{"formula": "CsCl-type CaTl", "sg": "Pm-3m", "xc": "WC", "density of states N(E) averaged over approximately EF ± 0.4 eV [states/eV per atom]": 0.506}
{"formula": "ZrTi7N4", "sg": "Amm2", "case": "neutral Ti vacancy (site 2 of 4), 24-atom cell", "xc": "GGA-PBE", "density of states N(E) averaged over approximately EF ± 0.4 eV [states/eV per atom]": 0.644}
{"formula": "MnS", "sg": "Fm-3m", "case": "Cd substituting for Mn, 1 in 16", "xc": "GGA-PBEsol", "remark": "not the ground state", "density of states N(E) averaged over approximately EF ± 0.4 eV [states/eV per atom]": 0.575, "DOS spin polarization near EF [%]": -13.77, "net magnetic moment of the simulation cell (spin only) [μ_B]": 64.13, "maximum site-projected spin moment [μ_B]": 3.780}
{"formula": "Ti2Pd3", "sg": "Cmcm", "case": "Ag substituting for Pd (next to 4 Pd and 8 Ti), 16.7% Ag", "xc": "GGA-PBE", "density of states N(E) averaged over approximately EF ± 0.4 eV [states/eV per atom]": 0.900}
{"formula": "NbWSSe3", "sg": "Pmm2", "case": "Va_W^{0} defect (next to 2 S and 4 Se), calculated in a cell of 24 atoms", "xc": "GGA-PBE", "density of states N(E) averaged over approximately EF ± 0.4 eV [states/eV per atom]": 0.480}
{"formula": "Mo2Pt4NiSi5", "sg": "Pm", "case": "Sb substituting for Si (site 5 of 5), 1 in 10", "xc": "GGA-PBEsol", "density of states N(E) averaged over approximately EF ± 0.4 eV [states/eV per atom]": 0.451}
{"formula": "Si2GeC", "sg": "P1", "case": "C_Si^{0} defect (site 4 of 6), calculated in a cell of 36 atoms", "xc": "GGA-PBEsol", "density of states N(E) averaged over approximately EF ± 0.4 eV [states/eV per atom]": 0.085}
{"formula": "GeSi3C3Sn", "sg": "P3m1", "case": "Sn_Ge^{0} defect, calculated in a cell of 32 atoms", "xc": "PBE+D3(BJ)", "density of states N(E) averaged over approximately EF ± 0.4 eV [states/eV per atom]": 0.144}
{"formula": "SnPt3S2Se6", "sg": "P3m1", "case": "Va_S^{0} defect (next to 3 Sn), calculated in a cell of 36 atoms", "xc": "r²SCAN+D3(BJ)-ATM", "density of states N(E) averaged over approximately EF ± 0.4 eV [states/eV per atom]": 0.106}
{"formula": "Si6CGe5", "sg": "Cm", "xc": "GGA-PBEsol", "density of states N(E) averaged over approximately EF ± 0.4 eV [states/eV per atom]": 0.099}
{"formula": "BaCd11 intermetallic", "sg": "I41/amd", "case": "In_Cd defect (site 2 of 3), 1 out of 22", "xc": "vdW-DF-cx", "density of states N(E) averaged over approximately EF ± 0.4 eV [states/eV per atom]": 0.328}
{"formula": "epsilon-Ag3Sn", "sg": "Pmmn", "case": "In_Sn defect, 25% In-doped", "xc": "RPBE", "density of states N(E) averaged over approximately EF ± 0.4 eV [states/eV per atom]": 0.271}